We ran GLLB-SC on MgGeSe2 in P3m1 and found that its hole eff. mass (directional harmonic avg.) is 0.133 m0.